[DFT (r2SCAN)] Gd3Si6N11 (P4bm, #100): shear modulus = 104 GPa, Young's modulus = 256 GPa